Pd₅MgP₄ in No. 123 / r2SCAN+rVV10 / formation energy from the elements -0.41 eV per atom